Simulation summary

Crystal & System & Theory & Remark & Isotropic ⁹¹Zr hyperfine coupling a [MHz] \\
\hline
baddeleyite (O2Zr) & Ca substituting for Zr paired with Cl substituting for O (Ca_Zr–Cl_O), charge 0, spin 1/2, on the O site with 3 Zr at a mean 2.09 Å, about C1 symmetry, nucleus: Zr with 7 O at 2.05 to 2.25 Å, 4.5 Å from the atom with the most spin & PBEsol on HSE06 geometries & this charge is never the stable one; the isotropic part is numerically unsure by about 3 MHz; the isotropic part lacks core polarization & -6.94 \\